Computed values

formula & system & functional & remark & result \\
\hline
reaction Ru(PhEt)(chd)* → Ru(cyclo[C(CHCH3)CHCHCHCHCH])(chd)* + H* on Ru(0001) precovered with 7.5 NH per nm² & 1.59 nm² cell, PhEt: ethylbenzene, chd: 1,3-cyclohexadiene & harmonic transition-state theory on RPBE//rev-vdW-DF2 & may be too fast, as any rise to the separated fragments isn't counted; the reactant is unbound in this method, so this means little & log10 of the rate constant of the forward reaction in s⁻¹ at 200 °C -8.5; log10 of the rate constant of the forward reaction in s⁻¹ at 300 °C -4.8; log10 of the rate constant of the forward reaction in s⁻¹ at 400 °C -2.2 \\
the reaction cyclo[CH(SiI2)CHCHCHCH]* → (Cp)* + SiI2* on Si-terminated TaSi2(10-12) & - & harmonic transition-state theory on r2SCAN+rVV10//rev-vdW-DF2 & the same calculation in rev-vdW-DF2 missed its lab check on barriers & log10 of the rate constant of the forward reaction in s⁻¹ at 200 °C 2.3; log10 of the rate constant of the forward reaction in s⁻¹ at 300 °C 4.3; log10 of the rate constant of the forward reaction in s⁻¹ at 400 °C 5.7; log10 k$_b$ (s⁻¹ per site, unit coverages) at 300 °C 6.4 \\
the reaction MoCl4* → MoCl3* + Cl* on Mo(110) precovered with 6.2 O per nm² & 1.12 nm² cell & harmonic transition-state theory on optB88-vdW//rev-vdW-DF2 & the same calculation in rev-vdW-DF2 missed its lab check on clean surfaces' barriers; the layer rearranges into a higher form than its reference, and a lower one may exist; it may split as it lands; may be too fast, as any rise to the separated fragments isn't counted & log10 of the rate constant of the forward reaction in s⁻¹ at 200 °C 8.2; log10 of the rate constant of the forward reaction in s⁻¹ at 300 °C 9.0; log10 of the rate constant of the forward reaction in s⁻¹ at 400 °C 9.6 \\
reaction H$_2$* + Cl* → HCl* + H* on Al/Ni-terminated NiAl(110) & - & harmonic transition-state theory on r2SCAN+rVV10//rev-vdW-DF2 & the same calculation in rev-vdW-DF2 missed its lab check on barriers; DFT didn't follow the whole path & log10(k$_f$/s⁻¹) at 200 °C, per site at unit coverages 2.2; log10(k$_f$/s⁻¹) at 300 °C, per site at unit coverages 3.6; log10(k$_f$/s⁻¹) at 400 °C, per site at unit coverages 4.5; log10 k$_b$ (s⁻¹ per site, unit coverages) at 300 °C 9.8 \\
the reaction SiCl3* → SiCl2* + Cl* on Si-terminated Mo3Si(110) & - & harmonic transition-state theory on r2SCAN+rVV10//rev-vdW-DF2 & the same calculation in rev-vdW-DF2 missed its lab check on barriers & log10 of the rate constant of the forward reaction in s⁻¹ at 200 °C 8.7; log10 of the rate constant of the forward reaction in s⁻¹ at 300 °C 9.4; log10 of the rate constant of the forward reaction in s⁻¹ at 400 °C 10.0; log10 k$_b$ (s⁻¹ per site, unit coverages) at 300 °C 10.0 \\
the reaction CH3NHC* → CH2NHC* + H* on Ni(111) & - & harmonic transition-state theory on r2SCAN+rVV10//rev-vdW-DF2 & the same calculation in rev-vdW-DF2 missed its lab check on barriers & log10 of the rate constant of the forward reaction in s⁻¹ at 200 °C -0.5; log10 of the rate constant of the forward reaction in s⁻¹ at 300 °C 1.6; log10 of the rate constant of the forward reaction in s⁻¹ at 400 °C 3.1; log10 k$_b$ (s⁻¹ per site, unit coverages) at 300 °C 7.1 \\
reaction Sc(CH3NC(CH3)NCH2)* → Sc* + CH3NC(CH3)NCH2* on Sc/Si-terminated ScSi(010) (axes c < a < b) & - & harmonic transition-state theory on r2SCAN+rVV10//rev-vdW-DF2 & the same calculation in rev-vdW-DF2 missed its lab check on barriers; the program warned about an electronic state & log10 of the rate constant of the forward reaction in s⁻¹ at 200 °C -6.8; log10 of the rate constant of the forward reaction in s⁻¹ at 300 °C -3.5; log10 of the rate constant of the forward reaction in s⁻¹ at 400 °C -1.1; log10 k$_b$ (s⁻¹ per site, unit coverages) at 300 °C 9.3 \\
the reaction Ti(CH3)Cl2* → Ti(CH3)Cl* + Cl* on Si-terminated C54-TiSi2(111) & - & harmonic transition-state theory on rev-vdW-DF2 & this method missed its lab check on barriers; a pose that displaces a surface atom is lower & log10 of the rate constant of the forward reaction in s⁻¹ at 200 °C 9.8; log10 of the rate constant of the forward reaction in s⁻¹ at 300 °C 10.4; log10 of the rate constant of the forward reaction in s⁻¹ at 400 °C 10.8 \\
the reaction W(CH3)5* → W(CH3)4* + CH3* on W(110) & - & harmonic transition-state theory on optB88-vdW//rev-vdW-DF2 & the same calculation in rev-vdW-DF2 missed its lab check on barriers; no saddle, as the path falls straight to the products & log10 of the rate constant of the forward reaction in s⁻¹ at 200 °C 12.6; log10 of the rate constant of the forward reaction in s⁻¹ at 300 °C 12.7; log10 of the rate constant of the forward reaction in s⁻¹ at 400 °C 12.7; log10 k$_b$ (s⁻¹ per site, unit coverages) at 300 °C 5.7 \\
decomposition of surface-bound H$_2$O to surface-bound OH and hydrogen adatom on Pt(111) & - & harmonic transition-state theory on r2SCAN+rVV10//rev-vdW-DF2 & the same calculation in rev-vdW-DF2 missed its lab check on barriers & log10 of the rate constant of the forward reaction in s⁻¹ at 200 °C 3.4; log10 of the rate constant of the forward reaction in s⁻¹ at 300 °C 4.8; log10 of the rate constant of the forward reaction in s⁻¹ at 400 °C 5.8; log10 k$_b$ (s⁻¹ per site, unit coverages) at 300 °C 9.2; log10 γ at 300 °C, γ = reaction probability per gas-surface collision -5.5 \\
the reaction CHCCH* → CHC* + CH* on Ir(111) & - & harmonic transition-state theory on optB88-vdW//rev-vdW-DF2 & the same calculation in rev-vdW-DF2 missed its lab check on barriers & log10 of the rate constant of the forward reaction in s⁻¹ at 200 °C 0.1; log10 of the rate constant of the forward reaction in s⁻¹ at 300 °C 2.4; log10 of the rate constant of the forward reaction in s⁻¹ at 400 °C 4.0; log10 k$_b$ (s⁻¹ per site, unit coverages) at 300 °C 1.1 \\
splitting of adsorbed MoF$_3$ into adsorbed MoF$_2$ and one fluorine adatom on the silicon-terminated (10-11) plane of hexagonal MoSi$_2$ & - & harmonic transition-state theory on rev-vdW-DF2 & this method missed its lab check on barriers; the surface itself rearranges; a bond is so stretched that an adsorbate may be little more than its pieces; the saddle has no imaginary mode on a rigid slab; the barrier may be too low, as DFT didn't follow the whole path; the barrier may be far too high, as the path may not begin at the reactant's lowest pose; the path may not begin at the reactant's pose & log10 of the rate constant of the forward reaction in s⁻¹ at 200 °C 4.3; log10 of the rate constant of the forward reaction in s⁻¹ at 300 °C 5.7; log10 of the rate constant of the forward reaction in s⁻¹ at 400 °C 6.8 \\
AlH$_3$Br(ads) → AlH$_3$(ads) + Br(ads) on Al-terminated Al$_3$Ti(110) & - & harmonic transition-state theory on rev-vdW-DF2 & this method missed its lab check on barriers & log10 of the rate constant of the forward reaction in s⁻¹ at 200 °C 9.5; log10 of the rate constant of the forward reaction in s⁻¹ at 300 °C 10.1; log10 of the rate constant of the forward reaction in s⁻¹ at 400 °C 10.6; log10 k$_b$ (s⁻¹ per site, unit coverages) at 300 °C 10.8 \\
reaction Co(tmeda)Cl2* → CoCl2* + tmeda* on Al/Co-terminated CoAl(110) & tmeda: tetramethylethylenediamine & harmonic transition-state theory on rev-vdW-DF2 & this method missed its lab check on barriers; only an estimate, as no saddle converged & log10 of the rate constant of the forward reaction in s⁻¹ at 200 °C 7.3; log10 of the rate constant of the forward reaction in s⁻¹ at 300 °C 8.4; log10 of the rate constant of the forward reaction in s⁻¹ at 400 °C 9.2; log10 k$_b$ (s⁻¹ per site, unit coverages) at 300 °C 6.1; log10 γ at 300 °C, γ = reaction probability per gas-surface collision 0.0 \\
surface step Ru(CH$_3$)Cl(CO)$_3$* + H* ⟶ RuCl(CO)$_3$* + CH$_4$* on RuAl(100) terminated by Al & - & harmonic transition-state theory on r2SCAN+rVV10//rev-vdW-DF2 & the same calculation in rev-vdW-DF2 missed its lab check on barriers & log10(k$_f$/s⁻¹) at 200 °C, per site at unit coverages 2.0; log10(k$_f$/s⁻¹) at 300 °C, per site at unit coverages 3.9; log10(k$_f$/s⁻¹) at 400 °C, per site at unit coverages 5.2; log10 k$_b$ (s⁻¹ per site, unit coverages) at 300 °C -7.9 \\
elementary step SiClN(C(CH$_3$)(NCH$_3$))(CH$_3$)* → SiCl* + Me-amd* on the silicon-terminated (111) surface of CoSi$_2$ & Me-amd: N,N'-dimethylacetamidinate & harmonic transition-state theory on r2SCAN+rVV10//rev-vdW-DF2 & the same calculation in rev-vdW-DF2 missed its lab check on barriers & log10 of the rate constant of the forward reaction in s⁻¹ at 200 °C -0.1; log10 of the rate constant of the forward reaction in s⁻¹ at 300 °C 2.1; log10 of the rate constant of the forward reaction in s⁻¹ at 400 °C 3.7; log10 k$_b$ (s⁻¹ per site, unit coverages) at 300 °C 1.5 \\
surface dissociation step SiHF$_2$* + * → SiF$_2$* + H* on Co/Si-terminated CoSi(100) & - & harmonic transition-state theory on optB88-vdW//rev-vdW-DF2 & the same calculation in rev-vdW-DF2 missed its lab check on barriers; a stray imaginary mode, so a lower structure may lie near; no saddle was found on the path & log10 of the rate constant of the forward reaction in s⁻¹ at 200 °C 12.6; log10 of the rate constant of the forward reaction in s⁻¹ at 300 °C 13.0; log10 of the rate constant of the forward reaction in s⁻¹ at 400 °C 13.1; log10 k$_b$ (s⁻¹ per site, unit coverages) at 300 °C 12.9 \\
Rh(CH$_2$CHCH$_2$)$_2$(ads) → Rh(CH$_2$CHCH$_2$)(ads) + CH$_2$CHCH$_2$(ads) on Rh(111) & - & harmonic transition-state theory on RPBE//rev-vdW-DF2 & - & log10 of the rate constant of the forward reaction in s⁻¹ at 200 °C 10.4; log10 of the rate constant of the forward reaction in s⁻¹ at 300 °C 10.9; log10 of the rate constant of the forward reaction in s⁻¹ at 400 °C 11.3; log10 k$_b$ (s⁻¹ per site, unit coverages) at 300 °C 6.6 \\
the reaction TiCl2* → TiCl* + Cl* on Al-terminated γ-TiAl(110) & - & harmonic transition-state theory on rev-vdW-DF2 & this method missed its lab check on barriers & log10 of the rate constant of the forward reaction in s⁻¹ at 200 °C 3.3; log10 of the rate constant of the forward reaction in s⁻¹ at 300 °C 4.9; log10 of the rate constant of the forward reaction in s⁻¹ at 400 °C 6.0; log10 k$_b$ (s⁻¹ per site, unit coverages) at 300 °C 11.4 \\
decomposition of adsorbed CH$_2$C(C)CH$_2$ to adsorbed CH$_2$CC and adsorbed CH$_2$ on Al-terminated θ-CuAl$_2$(001) & - & harmonic transition-state theory on rev-vdW-DF2 & this method missed its lab check on barriers; the surface itself rearranges & log10 of the rate constant of the forward reaction in s⁻¹ at 200 °C -3.3; log10 of the rate constant of the forward reaction in s⁻¹ at 300 °C -0.4; log10 of the rate constant of the forward reaction in s⁻¹ at 400 °C 1.7; log10 k$_b$ (s⁻¹ per site, unit coverages) at 300 °C -0.1 \\
CH$_2$OH* → CHOH* + H* step on the Si-terminated RhSi(011) slab (MnP prototype, axes b < a < c) & - & harmonic transition-state theory on RPBE//rev-vdW-DF2 & - & log10 of the rate constant of the forward reaction in s⁻¹ at 200 °C 3.0; log10 of the rate constant of the forward reaction in s⁻¹ at 300 °C 4.7; log10 of the rate constant of the forward reaction in s⁻¹ at 400 °C 5.9; log10 k$_b$ (s⁻¹ per site, unit coverages) at 300 °C 9.2 \\
the reaction Zr(Cp)* → Zr* + (Cp)* on Si-terminated ZrSi2(021) (axes c < a < b) & - & harmonic transition-state theory on RPBE//rev-vdW-DF2 & the saddle has no imaginary mode on a rigid slab; the surface itself rearranges; DFT didn't follow the whole path & log10 of the rate constant of the forward reaction in s⁻¹ at 200 °C -22.3; log10 of the rate constant of the forward reaction in s⁻¹ at 300 °C -16.3; log10 of the rate constant of the forward reaction in s⁻¹ at 400 °C -12.1; log10 k$_b$ (s⁻¹ per site, unit coverages) at 300 °C 2.8 \\
decomposition of surface-bound CHC(O)O to surface-bound CHCO and oxygen adatom on Cu(111) & - & harmonic transition-state theory on rev-vdW-DF2 & this method missed its lab check on barriers & log10 of the rate constant of the forward reaction in s⁻¹ at 200 °C 9.0; log10 of the rate constant of the forward reaction in s⁻¹ at 300 °C 9.7; log10 of the rate constant of the forward reaction in s⁻¹ at 400 °C 10.2; log10 k$_b$ (s⁻¹ per site, unit coverages) at 300 °C 9.1 \\
the reaction MoOBr4* → MoOBr3* + Br* on Mo/N-terminated β-Mo2N(001) & - & harmonic transition-state theory on r2SCAN+rVV10//rev-vdW-DF2 & the same calculation in rev-vdW-DF2 missed its lab check on barriers & log10 of the rate constant of the forward reaction in s⁻¹ at 200 °C 12.4; log10 of the rate constant of the forward reaction in s⁻¹ at 300 °C 12.5; log10 of the rate constant of the forward reaction in s⁻¹ at 400 °C 12.5; log10 k$_b$ (s⁻¹ per site, unit coverages) at 300 °C 1.5; log10 γ at 300 °C, γ = reaction probability per gas-surface collision 0.0 \\
surface dissociation step CH$_3$CHCH* + * → CH$_3$CCH* + H* on Al/Ir-terminated IrAl(110) & - & harmonic transition-state theory on RPBE//rev-vdW-DF2 & - & log10 of the rate constant of the forward reaction in s⁻¹ at 200 °C 8.4; log10 of the rate constant of the forward reaction in s⁻¹ at 300 °C 9.2; log10 of the rate constant of the forward reaction in s⁻¹ at 400 °C 9.8; log10 k$_b$ (s⁻¹ per site, unit coverages) at 300 °C 3.5 \\
reaction of Ti(N(CH$_3$)$_2$)(NH$_2$)* with H* to form Ti(NH$_2$)* and HN(CH$_3$)$_2$* on N/Ti-terminated TiN(100) & - & harmonic transition-state theory on rev-vdW-DF2 & this method missed its lab check on barriers; the saddle is only one stage's, and another may be higher; DFT didn't follow the whole path & log10(k$_f$/s⁻¹) at 200 °C, per site at unit coverages -5.6; log10(k$_f$/s⁻¹) at 300 °C, per site at unit coverages -2.2; log10(k$_f$/s⁻¹) at 400 °C, per site at unit coverages 0.1; log10 k$_b$ (s⁻¹ per site, unit coverages) at 300 °C 8.6 \\
TaNBr$_4$(a) + H(a) → TaNBr$_3$(a) + HBr(a) on an ε-TaN(10-11) slab terminated by N atoms & - & harmonic transition-state theory on rev-vdW-DF2 & this method missed its lab check on barriers; close to its periodic image, so may depend on the cell's size; the barrier may be far too high, as the path may not begin at the reactant's lowest pose; only an estimate, as no saddle converged & log10(k$_f$/s⁻¹) at 200 °C, per site at unit coverages -22.9; log10(k$_f$/s⁻¹) at 300 °C, per site at unit coverages -16.7; log10(k$_f$/s⁻¹) at 400 °C, per site at unit coverages -12.3; log10 k$_b$ (s⁻¹ per site, unit coverages) at 300 °C -5.4 \\
Pt(CH$_3$)$_2$ dissociation into Pt(CH$_3$) and CH$_3$ on the Si-terminated (011) surface of PtSi (lattice axes b < a < c) & - & harmonic transition-state theory on RPBE//rev-vdW-DF2 & a pose with a barely broken bond is lower; the barrier may be too low, as DFT didn't follow the whole path; an earlier saddle may be higher & log10 of the rate constant of the forward reaction in s⁻¹ at 200 °C 13.0; log10 of the rate constant of the forward reaction in s⁻¹ at 300 °C 13.0; log10 of the rate constant of the forward reaction in s⁻¹ at 400 °C 13.0 \\
surface dissociation step CH$_3$CH$_2$CH$_2$CH* + * → CH$_3$CH$_2$CH$_2$C* + H* on Ni/Si-terminated NiSi(111) & - & harmonic transition-state theory on r2SCAN+rVV10//rev-vdW-DF2 & the same calculation in rev-vdW-DF2 missed its lab check on barriers & log10 of the rate constant of the forward reaction in s⁻¹ at 200 °C 1.9; log10 of the rate constant of the forward reaction in s⁻¹ at 300 °C 3.9; log10 of the rate constant of the forward reaction in s⁻¹ at 400 °C 5.3; log10 k$_b$ (s⁻¹ per site, unit coverages) at 300 °C 2.5 \\
the reaction Al(CH3)ClF* → Al(CH3)Cl* + F* on Al-terminated Al3Ta(110) & - & harmonic transition-state theory on r2SCAN+rVV10//rev-vdW-DF2 & the same calculation in rev-vdW-DF2 missed its lab check on barriers & log10 of the rate constant of the forward reaction in s⁻¹ at 200 °C 5.1; log10 of the rate constant of the forward reaction in s⁻¹ at 300 °C 6.6; log10 of the rate constant of the forward reaction in s⁻¹ at 400 °C 7.7; log10 k$_b$ (s⁻¹ per site, unit coverages) at 300 °C 13.1; log10 γ at 300 °C, γ = reaction probability per gas-surface collision 0.0 \\
dissociation of adsorbed Al(N(CH$_3$)$_2$) into adsorbed Al and adsorbed N(CH$_3$)$_2$ on Al/Rh-terminated RhAl(110) & - & harmonic transition-state theory on rev-vdW-DF2 & this method missed its lab check on barriers & log10 of the rate constant of the forward reaction in s⁻¹ at 200 °C -0.5; log10 of the rate constant of the forward reaction in s⁻¹ at 300 °C 1.6; log10 of the rate constant of the forward reaction in s⁻¹ at 400 °C 3.0; log10 k$_b$ (s⁻¹ per site, unit coverages) at 300 °C 9.9 \\
the reaction HfHNCl* → HfHN* + Cl* on Hf/N-terminated HfN(100) & - & harmonic transition-state theory on optB88-vdW//rev-vdW-DF2 & the same calculation in rev-vdW-DF2 missed its lab check on barriers; the program warned about an electronic state & log10 of the rate constant of the forward reaction in s⁻¹ at 200 °C 4.2; log10 of the rate constant of the forward reaction in s⁻¹ at 300 °C 5.7; log10 of the rate constant of the forward reaction in s⁻¹ at 400 °C 6.8; log10 k$_b$ (s⁻¹ per site, unit coverages) at 300 °C 9.5 \\